Within HSE06 on r2SCAN+rVV10 geometries, Zr-for-Ti substitution at the (110) 180° domain wall of tetragonal PbTiO3 (with a and b clamped to SrTiO3, charge 0, defect at (0.5, 0.5, 0.5) of the non-polar parent's cell, one defect per 91 Å² of wall) (remark: not checked against measurements) is found to have a binding energy to the wall (positive if they attract) of 0.105 eV and a size of its energy difference between the two domains of 0.000 eV.
Within PBEsol ΔSCF on HSE06 geometries, an added N atom (bonded to 1 H at 1.02 Å, 1 Zn at 2.07 Å and 3 In at 2.15 to 2.36 Å; 2.6 Å into the amorphous In3GaZn2O8 from the interface) at N on O's site with added H (charge 0; 2.4 Å into the amorphous In3GaZn2O8 from the interface) in a stack of a-HfO2/a-In3GaZn2O8 stack (remark: atoms' shifts narrowly missed their lab check; one small model of the interface; a lower structure may be missing) is found to have a core-level N 1s binding energy (from the valence band maximum of amorphous In3GaZn2O8, calibrated to one measured line) of 395.89 eV.
Within scalar-relativistic PBE0, an isolated pair of neutral Kr and La atoms (lowest electronic state found, relative to the separate atoms) (remark: not checked against measurements) is found to have an interaction energy (2.4 Å apart) of 1.937 eV, an interaction energy (2.6 Å apart) of 0.894 eV, an interaction energy (2.8 Å apart) of 0.407 eV, an interaction energy (3 Å apart) of 0.192 eV, an interaction energy (3.25 Å apart) of 0.086 eV and an interaction energy (3.5 Å apart) of 0.046 eV.
Within RPBE on r2SCAN+rVV10 geometries, In single atom on pristine 1T-phase PtSe2 monolayer, free-standing (remark: the same calculation in r2SCAN+rVV10 missed its lab check; may not be converged) is found to have a binding energy (at its deepest site, against the free atom, positive if bound) of 0.99 eV and an energy relative to the free atom (at the transition state for passing through) of 1.01 eV.
Within transition-state theory on rev-vdW-DF2//r2SCAN+rVV10 (no better than guessing on published processes), the initial uptake of HfI4 after the inhibitor bis(dimethylamino)dimethylsilane (100 Pa; a full layer wherever it stays) on clean copper (111) versus OH-terminated amorphous HfO2 (6.7 OH/nm²) (precursor at 10 Pa) (remark: this method missed its lab check on sticking probabilities; first steps on ideal surfaces, not a film's selectivity; one patch of a glass that a learned potential made; this approach missed its lab check on selectivity; uptake on Cu(111) may be too high; uptake on HfO2 may be too high) is found to have a log10 of the uptake rate on Cu(111) over that on HfO2 (150 °C) of 0.1, a log10 of the uptake rate on Cu(111) over that on HfO2 (250 °C) of 0.7 and a log10 of the uptake rate on Cu(111) over that on HfO2 (350 °C) of 0.6.
Within r2SCAN, an O atom (bonded to 3 In and 1 Zn; 3.89 Å from the defect) at interstitial H (charge -1; as a hydroxyl; nearest metals In at 2.3 Å, In at 2.4 Å, In at 2.4 Å, In at 2.8 Å and In at 2.9 Å) in non-crystalline In–Ga–Zn oxide with [In]:[Ga]:[Zn] = 3:1:2 (remark: such values missed their lab check; a learned potential made the glass; it may ionize in a larger cell; metals trap two of the electrons, and in HSE06 such forms are almost never as stable as charge +1) is found to have a quadrupole coupling C_Q of ¹⁷O of -2.06 MHz and a field-gradient asymmetry η of 0.87.
CrB-type NiB was studied in r2SCAN+SOC (remark: not checked against measurements), where its product ρλ of resistivity and mean free path (constant mean free path, along a) equals 14.5 ×10⁻¹⁶ Ω m², its product ρλ of resistivity and mean free path (constant mean free path, along b) equals 10.8 ×10⁻¹⁶ Ω m², its product ρλ of resistivity and mean free path (constant mean free path, along c) equals 8.93 ×10⁻¹⁶ Ω m² and its product ρλ of resistivity and mean free path (constant mean free path, averaged over directions) equals 11.0 ×10⁻¹⁶ Ω m².
Within ωB97M-V//r2SCAN+rVV10, the reaction Si* + F* + CH3OH(g) → Si(OCH3)* + HF(g) at a top Si atom (originally bonded to 3 O and 1 F) on amorphous SiO2 (4.1 F nm⁻²) (1.45 nm² cell) (remark: not checked against measurements; one patch of a glass that a learned potential made) is found to have a reaction energy of the ligand's uptake of 0.27 eV.
Within r2SCAN+rVV10, GeH4 adsorbed on clean Si(100)-p(2×2) with buckled dimers (1.18 nm² cell) is found to have a molecular adsorption energy (negative if bound) of -0.48 eV.
Within RPBE + transition-state theory with a kT/h prefactor, a Si dangling bond (backed by three Si, a model of the Pb1 centre) near the interface of Si4O5N2/Si(001) (1.0 Å into the Si from interface 2, total charge 0, reaction: Si-H + H2O → Si-OH + H2) (remark: one path at one site in one model; the bonds that change differ from those named; the products have a lower arrangement; not checked against measurements) is found to have a log10 of the zero-point-corrected reverse rate per second (at 125 °C) of -3.8 and a log10 of the zero-point-corrected reverse rate per second (at 400 °C) of 3.3.
Pt single atom + 21.8° 5/7 tilt GB (N-N bonds) in free-standing h-BN monolayer (at the transition state for passing through) was studied in r2SCAN+rVV10, where its height above the sheet's mid-plane equals 1.01 Å, its Bader charge of Pt equals 0.39 e, its Hirshfeld moment of Pt equals 0.00 μB, its net spin moment equals 0 μB, its shortest Pt-N distance equals 1.96 Å and its shortest Pt-B distance equals 2.09 Å.
an O vacancy in amorphous In-Ga-Zn oxide (In:Ga:Zn = 1:3:6) (154-atom sample no. 8, Fermi level at the conduction band minimum, against ½O2) was studied in r2SCAN (remark: a learned potential made the glass; not checked against measurements), where its lowest formation energy plus long-range migration barrier (charge +2) equals 3.27 eV.
Within PBE0-D3(BJ)//ωB97X-D3(BJ), the gas-phase dissociative ionization e⁻ + Ru(cod) → Ru + cod⁺ + 2 e⁻ (cod: 1,5-cyclooctadiene) (remark: not checked against measurements; an atom's spin-orbit lowering may be too small) is found to have a thermochemical threshold energy at 0 K of 11.34 eV.
Within harmonic transition-state theory on r2SCAN+rVV10//rev-vdW-DF2, MoOBr4* → MoBr4* + O* on Mo(321) (remark: the same calculation in rev-vdW-DF2 missed its lab check on barriers; only an estimate, as no saddle converged; further bonds break past the saddle) is found to have a log10 of the forward rate constant in s⁻¹ (200 °C) of 9.1, a log10 of the forward rate constant in s⁻¹ (300 °C) of 9.7, a log10 of the forward rate constant in s⁻¹ (400 °C) of 10.1, a log10 of the backward rate constant in s⁻¹ (300 °C, per site at unit coverages) of -6.0 and a log10 of the reaction probability per collision from the gas (300 °C) of 0.0.
gaseous SnHF⁺ (doublet, cation of: fluorohydridotin) was studied in ωB97X-D3(BJ), where its zero-point energy equals 0.159 eV.
AlH2(Me-amd) adsorbed on Al/Co-terminated CoAl(110) (Me-amd: N,N'-dimethylacetamidinate) was studied in RPBE//rev-vdW-DF2 (remark: the same calculation in rev-vdW-DF2 missed its lab check), where its adsorption energy (negative if bound) equals -2.82 eV and its formation energy (against Al(s), CH4(g), NH3(g) and H2(g)) equals 2.17 eV.
PbTi2C [P63/mmc] was studied in r2SCAN + Boltzmann transport (remark: this method missed its lab check), where its phonon-limited resistivity at 373 K (along a) equals 19.5 μΩ cm, its phonon-limited resistivity at 373 K (along c) equals 75.2 μΩ cm and its phonon-limited resistivity at 373 K (averaged over directions) equals 25.9 μΩ cm.
the reaction Ru(Me-amd)2* → Ru(Me-amd)* + Me-amd* on Ru(0001) (Me-amd: N,N'-dimethylacetamidinate) was studied in rev-vdW-DF2 (remark: this method missed its lab check), where its activation barrier from the adsorbed reactant equals 0.80 eV.
Within HSE06 (partly with r2SCAN force constants) + T-matrix and Boltzmann transport, the point defect Ge_C in C [Fd-3m] (neutral, 1e20 defects/cm³) (remark: the same calculation in r2SCAN missed its lab check) is found to have a mean phonon-defect scattering rate (4 THz) of 1.6 ns⁻¹, a mean phonon-defect scattering rate (6 THz) of 17 ns⁻¹, a mean phonon-defect scattering rate (8 THz) of 310 ns⁻¹, a mean phonon-defect scattering rate (12 THz) of 120 ns⁻¹, a mean phonon-defect scattering rate (16 THz) of 91 ns⁻¹ and a mean phonon-defect scattering rate (24 THz) of 95 ns⁻¹.
[Co(NH3)5(H2O)]²⁺ in aqueous solution (octahedral, quartet) was studied in ωB97M-V/SMD//B3LYP-D4 with no outer waters, where its Wiberg bond order from Co to ammonia equals 0.19 and its Wiberg bond order from Co to water equals 0.11.
the reaction Si(SiH3)(SnH3)(OH)-H + F⁻ (Si-H cleavage, aqueous, SiGeSn cluster model) (3 further explicit waters, etchant at 1 mol/L) was studied in ωB97M-V/SMD//B3LYP-D4 (remark: this method missed its lab check), where its electronic energy of the reactant complex relative to the separated reactants equals -49.1 kJ/mol and its electronic energy of the product complex relative to the separated reactants equals -85.3 kJ/mol.
An H atom (neighbours Zn at 1.69 Å (which has 3 O), Zn at 1.71 Å (3 O); nearest O at 2.89 and 2.91 Å) at an O vacancy holding one H (charge -1; as H on metal; the missing O was bonded to 1 Ga and 3 Zn; nearest metals Zn at 1.7 Å, Zn at 1.8 Å, Zn at 2.3 Å, Ga at 2.8 Å and In at 3.5 Å) in non-crystalline In–Ga–Zn oxide with [In]:[Ga]:[Zn] = 1:2:1 was studied in HSE06 on r2SCAN geometries (remark: such values missed their lab check, which had only other elements; a learned potential made the glass; metals trap two of the electrons, and in HSE06 such forms are almost never as stable as charge +1), where its quadrupole coupling C_Q of ²H equals 0.055 MHz and its field-gradient asymmetry η equals 0.53.
Within r2SCAN+rVV10, HCl at the OH-terminated 4H-SiC(0001) surface, one OH per topmost Si (coverage 1.02 per nm², intact) (remark: an idealized termination) is found to have a deformation energy of the surface of 0.06 eV, a deformation energy of the adsorbate of 0.02 eV, an interaction energy of the deformed adsorbate and surface of -0.42 eV, a nonlocal dispersion term of the adsorption energy of -0.11 eV, a zero-point energy change on adsorption of 0.06 eV and a highest harmonic wavenumber of the adsorbate of 2485 cm-1.
An In atom (neighbours O at 2.09, 2.14 and 2.17 Å; H at 2.25 Å; nearest metal Zn at 2.79 Å; 1.63 Å from the defect) with the most spin in its sphere at an O vacancy holding one H (charge 0; as H on metal; the missing O was bonded to 1 In and 3 Zn; nearest metals In at 1.6 Å, Zn at 2.2 Å, Zn at 2.3 Å, Zn at 3.0 Å and In at 3.2 Å) in InGaZnO4 in the amorphous state was studied in r2SCAN (remark: a learned potential made the glass; it may ionize in a larger cell; this form is never the stable one in HSE06), where its net s spin on the atom (in its PAW sphere) equals 0.128 electrons, its net p spin on the atom (in its PAW sphere) equals 0.060 electrons and its net d spin on the atom (in its PAW sphere) equals 0.004 electrons.
Within optB88-vdW//rev-vdW-DF2, N* on Rh(111) with 5.0 pre-adsorbed CH3C* per nm² (1.01 nm² cell) (remark: the same calculation in rev-vdW-DF2 missed its lab check on clean surfaces) is found to have a formation energy (against NH3(g) and H2(g)) of 0.54 eV and a change in adsorption energy from the clean surface (positive if weaker) of 0.17 eV.
Within one-shot HSE06 on r2SCAN+rVV10 orbitals and geometries, an unsupported (001) nanosheet comprising 6 cationic layers of m-ZrO2 (P21/c) (2×1 cell, bare) (remark: not checked against measurements; the k-mesh can miss a band edge) is found to have an electron affinity (from the bulk band edge, mean of both faces) of 3.72 eV.
gaseous AlF(NH2)2⁺ (doublet, cation of: diamidofluoroaluminium) was studied in ωB97X-D3(BJ), where its Hirshfeld charge on the Al atom equals 0.86 e, its Hirshfeld charge on the F atom equals -0.26 e, its least positive Hirshfeld charge on one amido ligand equals -0.04 e, its most positive Hirshfeld charge on one amido ligand equals 0.43 e, its Hirshfeld spin population on the Al atom equals 0.03 and its Hirshfeld spin population on the F atom equals 0.00.
Sn–O scission by 2 HF(aq) in the Sn(OH)3-OSn(OH)3 cluster representing SnO2 (3 further explicit waters, etchant at 1 mol/L, its parts already together, a path on which the metal first binds the new group) was studied in ωB97M-V/SMD//B3LYP-D4 (remark: this method missed its lab check; the metal has fewer neighbors than in many solids, so may react far more easily than its film; the metal may hold too few waters; ωB97M-V's barriers on metals are below measured ones; forms with a further bridge, which can be much lower, were left out), where its Gibbs energy barrier at 25 °C (largest rise from the reactants or any minimum reached first) equals 63.5 kJ/mol and its log10 of the Eyring rate per bond in s⁻¹ (25 °C, 1 mol/L of preassociated etchant) equals 1.7.
Within r2SCAN ΔSCF on r2SCAN+rVV10 geometries, a C atom (bonded to 3 H and O) of intact adsorbed MeOH on (0001) face of wurtzite-structure ZnO after hydroxylation, carrying 5.6 OH bridges per nm² (coverage 0.92 per nm²) (remark: not checked against measurements; the slab has an unscreened polarization field; a bond of the surface opens) is found to have a core-level C 1s binding-energy shift (relative to C bonded to 3 H and O in gaseous MeOH) of -2.24 eV, an initial-state part of the C 1s shift (relative to C bonded to 3 H and O in gaseous MeOH) of -0.59 eV and a final-state (screening) part of the C 1s shift (relative to C bonded to 3 H and O in gaseous MeOH) of -1.65 eV.
Within r2SCAN+rVV10//rev-vdW-DF2, the reaction Ru(C6H6)(chd)* → Ru(cyclo[CCHCHCHCHCH])(chd)* + H* on Al-terminated RuAl(100) (chd: 1,3-cyclohexadiene) (remark: the same calculation in rev-vdW-DF2 missed its lab check; the barrier may be too low, as DFT didn't follow the whole path) is found to have an activation barrier from the adsorbed reactant of 0.87 eV and an energy of the transition state relative to the gas-phase reactant of 0.19 eV.
the gas-phase reaction TiCl3(dmae) → TiCl3 + dmae (dmae: 2-dimethylaminoethoxo) was studied in a collision-limit estimate on ωB97M-V//PBE0-D3(BJ) (remark: not checked against measurements; unsure, as CCSD(T) disagrees), where its log10 of an upper bound on the high-pressure rate constant in s⁻¹ (200 °C) equals -24.3, its log10 of an upper bound on the high-pressure rate constant in s⁻¹ (300 °C) equals -16.5 and its log10 of an upper bound on the high-pressure rate constant in s⁻¹ (400 °C) equals -11.0.
the reaction SiH3SiH* → SiH3* + SiH* on Ni/Si-terminated NiSi(111) was studied in harmonic transition-state theory on RPBE//rev-vdW-DF2 (remark: the surface itself rearranges), where its log10 of the forward rate constant in s⁻¹ (200 °C) equals 8.5, its log10 of the forward rate constant in s⁻¹ (300 °C) equals 9.2, its log10 of the forward rate constant in s⁻¹ (400 °C) equals 9.6 and its log10 of the backward rate constant in s⁻¹ (300 °C, per site at unit coverages) equals 0.7.